Simulation summary

We ran r²SCAN+rVV10 on a cubic GaAs(110)/cubic RbF(100) junction, lattice match 2 and found that its work of separation is 0.160 J/m², its shortest distance across is 3.51 Å and its interface dipole is 0.199 eV.
We ran r²SCAN+rVV10 on the HfN(110)/In(101) interface and found that its work of separation is 2.19 J/m², its work of adhesion (at most twice the metal's surface energy) is 1.03 J/m², its contact angle is 0 degrees and its spacing is 2.38 Å.
When an orthorhombic Si2CN4(100)/cubic Sc2O3(100) junction is calculated with r²SCAN+rVV10, the work of separation is 1.79 J/m², the shortest distance across is 1.60 Å and the interface dipole is 1.73 eV.
When a monoclinic Nb6C5(021)/cubic ZnSe(110) junction is calculated with r²SCAN+rVV10 (remark: this method failed a lab check: work of separation), the work of separation is 1.30 J/m².
When a rhombohedral perovskite PrAlO3(10-11)/TiO2(101) (P4_2/mnm) junction is calculated with r²SCAN+rVV10, the work of separation is 2.11 J/m², the shortest distance across is 1.83 Å and the interface dipole is -0.170 eV.
When a cubic GeTe(110)/cubic La2Hf2O7(110) junction is calculated with r²SCAN+rVV10, the work of separation is 0.526 J/m², the shortest distance across is 1.83 Å and the interface dipole is 1.18 eV.
We ran r²SCAN+rVV10 on a tetragonal VNi3(001)/tetragonal NaMgAs(001) junction (remark: this method failed a lab check: work of separation) and found that its work of separation is 0.883 J/m².
We ran r²SCAN+rVV10 on a hexagonal NiSb(10-10)/tetragonal Hf3Te2(001) junction and found that its work of separation is 0.363 J/m², its shortest distance across is 3.50 Å and its contact potential is 0.611 eV.